Simulation summary

Crystal & Space group & Case & Method & Remark & Isotropic hyperfine coupling constant of ¹⁷⁷Hf [MHz] & Axial part (A∥ − A$_{iso}$)/2 of the ¹⁷⁷Hf hyperfine tensor [MHz] \\
\hline
monoclinic HfO2 & P21/c & Ni on Hf's site, charge -2, spin 1, about C1 symmetry, nucleus: Hf with 7 O at 1.97 to 2.28 Å, 3.78 Å from the atom with the most spin & r2SCAN on HSE06 geometries & hardly checked against measurements for such a metal; the isotropic part lacks core polarization & 7.20 & 0.39 \\